{"compound": "GdTiSbO6", "space_group": "Pna21", "method": "HSE06", "ΔHf [eV atom⁻¹]": -2.7}
{"compound": "hafnium monofluoride", "space_group": "Fm-3m, cubic", "method": "r2SCAN", "ΔHf [eV atom⁻¹]": -1.1}
{"compound": "AlLa2Ge2", "space_group": "C2/c, monoclinic", "method": "r2SCAN+rVV10", "ΔHf [eV atom⁻¹]": -0.8}
{"compound": "Sc8MnGd7O16", "space_group": "R-3m, rhombohedral", "method": "r2SCAN", "ΔHf [eV atom⁻¹]": -3.0}
{"compound": "3C-silicon carbide", "space_group": "F-43m, cubic", "method": "HSE06", "ΔHf [eV atom⁻¹]": -0.3, "measured": "formation enthalpy -0.338 eV/atom (β, cubic, 298 K)"}
{"compound": "PbSi3Te4", "space_group": "Pm-3m, cubic", "method": "r2SCAN+rVV10", "ΔHf [eV atom⁻¹]": 0.2}
{"compound": "Sn2Mg4Ca", "space_group": "P42/mnm, tetragonal", "method": "r2SCAN", "ΔHf [eV atom⁻¹]": -0.3}
{"compound": "RuZr6Sb2", "space_group": "P-62m, hexagonal", "method": "r2SCAN", "ΔHf [eV atom⁻¹]": -0.7}